formula  space group  functional  result
C24H36N2O6  P-1  r2SCAN+rVV10  ⟨V_Bader⟩(C) 9.6 Å³; ⟨V_Bader⟩(H) 5.2 Å³; ⟨V_Bader⟩(O) 17.2 Å³; ⟨V_Bader⟩(N) 13.3 Å³
C10H14N8O2  P-1  r2SCAN+rVV10  number of electrons in occupied 2p states per C atom 2.3; DOS-weighted average of E − E_VBM over occupied C 2p states -5.99 eV; number of electrons in occupied 1s states per H atom 0.5; DOS-weighted average of E − E_VBM over occupied H 1s states -7.27 eV; number of electrons in occupied 2p states per O atom 5.0; DOS-weighted average of E − E_VBM over occupied O 2p states -4.45 eV
Lu6O12Ru  R-3  DFT-r2SCAN  average volume per atom 13 Å³/atom
C3La2N6  R-3c  DFT-r2SCAN  number of electrons in occupied 5d states per La atom 1.2; DOS-weighted average of E − E_VBM over occupied La 5d states -3.23 eV; number of electrons in occupied 4f states per La atom 0.2; DOS-weighted average of E − E_VBM over occupied La 4f states -1.79 eV; number of electrons in occupied 2p states per C atom 1.9; DOS-weighted average of E − E_VBM over occupied C 2p states -4.19 eV
C6F15P  R-3  DFT-HSE06  calculated minimum direct band gap 6.30 eV; calculated E_gap with SO coupling 6.30 eV
SiS2-type beryllium chloride  -  DFT-HSE06  calculated minimum direct band gap 8.05 eV; calculated E_gap with SO coupling 7.85 eV
RhRuSc2  Fm-3m  DFT-r2SCAN  heat of formation -0.9 eV per atom
Pd2CrSe2  Ibam  DFT-r2SCAN  number of electrons in occupied 4d states per Pd atom 9.2; E_F-referenced center of mass of the occupied Pd 4d partial DOS -2.58 eV; number of electrons in occupied 3d states per Cr atom 5.0; E_F-referenced center of mass of the occupied Cr 3d partial DOS -2.16 eV; number of electrons in occupied 4p states per Se atom 4.4; E_F-referenced center of mass of the occupied Se 4p partial DOS -4.23 eV